Simulation summary

r2SCAN + a Boltzmann size-effect model run on orthorhombic LuAlSi [Cmcm], J ∥ [100] on (010), single crystal, Fuchs-Sondheimer-type diffuse surfaces with p = 0 (remark: not checked against measurements; its bulk resistivity comes from a calculation that missed its lab check) finished: electrical resistivity as a 5 nm thin film at 295 K = 17.7 μΩ·cm, electrical resistivity as a 10 nm thin film at 295 K = 14.2 μΩ·cm, electrical resistivity as a 20 nm thin film at 295 K = 12.2 μΩ·cm
r2SCAN + a Boltzmann size-effect model run on orthorhombic CaAg₂ [Imma], J ∥ [100] on (011), single crystal, Fuchs-Sondheimer-type diffuse surfaces with p = 0 (remark: not checked against measurements; its bulk resistivity comes from a calculation that missed its lab check) finished: electrical resistivity as a 5 nm thin film at 295 K = 13.9 μΩ·cm, electrical resistivity as a 10 nm thin film at 295 K = 10.1 μΩ·cm, electrical resistivity as a 20 nm thin film at 295 K = 7.95 μΩ·cm